Within r2SCAN, Cd$_{2}$Ru in P4/mmm is found to have a calculated band gap of 0.00 eV.
Within HSE06, AlBN$_{2}$ in R3m is found to have a calculated band gap of 4.41 eV.